DFT results

crystal, symmetry, case, method, remark, result
ordered Cd0.5Hg0.5S, "P3m1, no. 156", -, rev-vdW-DF2, -, ΔH_f -0.47 eV/atom
fluorite-type Al2Cu, Fm-3m, "(110) surface, 6.1 Å film", PBE+D3, doubtful, density of electronic states g(E) within roughly 0.2 eV on either side of the Fermi level 0.407 states/eV per atom
GeSi2N4, P21/m, -, DFT (PBEsol), -, computed E_g 3.42 eV
BiSbSeTe2, -, "phosphorus-on-selenium substitution in a sheet, sublattice concentration 1/4", DFT (PBE), -, unit-cell parameter a 4.240 Å; b-axis length 7.430 Å; z_max − z_min of the atomic positions 7.206 Å; avg. dopant–NN distance (6 neighbors) 2.977 Å; change in the in-plane area per atom -0.989 %
Co2NiCu2, Immm, "(001) surface, 18.6 Å film", r2SCAN meta-GGA, doubtful: it includes the strain energy of another functional's geometry, surface formation energy 2.76 J m⁻²
HfZrSe2Te2, P3m1, "Bi substituting for Te (next to 3 Zr), 12.5% Bi", optB88-vdW, -, density of electronic states g(E) within roughly 0.4 eV on either side of the Fermi level 0.280 states/eV per atom
ordered In0.5Ga0.5N, "P3m1, no. 156", -, GFN1-xTB (tight binding), -, average volume per atom 15.0 A^3/atom
TlGa3Ge4Te4, "Cm, no. 8", "free-standing 2D crystal, 2 monolayers", revPBE+D3(BJ), doubtful, ionization potential 4.39 eV